First-principles data

Task: estimate the PBE+D3(BJ) result for ordered HfSnS₁.₅Te₀.₅Se₂ (space group Pm).
Answer: formation energy -0.8 eV per atom

Q: What does PET-OMAD-S+D3(BJ) (machine-learned potential) give for Br1 P1 Zn2 (space group R3m)?
A: The bulk modulus is 44 GPa.

Task: estimate the PBE+D3(BJ) result for Mo3 S5 Se1 (space group Cm).
Answer: volume 18 Å³ per atom

Task: estimate the MACE-MPA-0 (machine-learned potential) result for Hf1 Si1 Te1 (100) (space group P4/nmm) (9.1 Å slab).
Answer: surface energy 1.4 J/m²

Q: What does DFT-PBEsol give for Al1 Ga1 N3 Sc1 (space group I4mm) (-2% biaxial strain in the (001) plane)?
A: The lattice constant a is 2.987 Å and the lattice constant c is 12.85 Å.

Q: What does DFT-PBEsol give for the (11-20) surface of In3AlP4 (space group P3m1) (8.1 Å film)?
A: The surface energy is 0.6 J/m².

Q: What does DFT-r2SCAN give for a neutral oxygen-site vacancy (V_O) (next to 1 Al) in Al2 Cd1 O6 Sn1 (space group P3̄m1) (30-atom simulation cell, with respect to the elemental phases) (remark: doubtful: it includes the strain energy of another functional's geometry)?
A: The formation energy is 2.8 eV.

Task: estimate the DFT (LDA) result for antimony at the iridium position (Sb_Ir) in Ir1 O4 Ru1 (space group Cmmm) (1 of 4 replaced).
Answer: density of states within about 0.4 eV of the Fermi level 0.492 states/eV per atom